First-principles data

| formula | system | method | remark | result |
|---|---|---|---|---|
| amorphous Si3N4 with 4.3 NH2 and 4.3 NH per nm² | reaction N-H* + HfI4 → N-HfI3* + HI at a full inhibitor layer of butanal (bound by butanal → C4H8O*; 0.9 per nm²), 1.16 nm² cell, gas at 10 Pa | transition-state theory on r²SCAN+rVV10 | not checked against measurements; its edge-sharing tetrahedra may be unusually reactive; one patch of a glass that a learned potential made; other bonds change too; the slab has a lower form; with estimated vibrations | log10(net TOF / s⁻¹) at 150 °C, without competing reactions 4.0; log10(net TOF / s⁻¹) at 250 °C, without competing reactions 3.9; log10(net TOF / s⁻¹) at 350 °C, without competing reactions 3.9 |
| hcp Ru(11-20) with a C coverage of 7.5 atoms/nm², randomly deposited and annealed | averaged over 2 independent structures, in-plane cell area 80 Å² | PBEsol + Boltzmann transport | the same calculation in r2SCAN missed its lab check | 1 - p (0 for a specular surface) 0.822; one surface's contribution to (ρ − ρ$_0$)d in a thick film, averaged over all current directions 6.35 μΩ cm nm; one surface's contribution to (ρ − ρ$_0$)d in a thick film with current along [0001] 3.58 μΩ cm nm; one surface's contribution to (ρ − ρ$_0$)d in a thick film with current along [1-100] 9.14 μΩ cm nm |
| clean (111) surface of copper | C atom (in C2H5S; bonded to 3 H and C) of the adsorbed product of the step EtSH → SEt* + H* (EtSH dissociates at a bond to H), θ = 1.14 nm⁻² | PBEsol ΔSCF on r²SCAN+rVV10 geometries | its lab check passed, but had no case like this; the product may have lower forms | C 1s core-level binding energy (CLBE, Fermi-level reference, aligned to one measured peak) 284.53 eV |
| O_i in amorphous InGaZnO$_4$ | at a site where it rests at charge 0 as a peroxide ion, with O bonded to Ga at 2.00 Å, Zn at 2.28 Å, and O bonded to Ga at 1.93 Å, Zn at 2.14 Å, In at 2.43 Å | HSE06 (relaxed in HSE06) | a learned potential made the glass; not checked against measurements, and a related check on crystals missed; the RPA puts such levels lower in energy; one site in one model; includes a lasting rearrangement of the glass | (0/−2) charge transition level below the CBM 0.86 eV |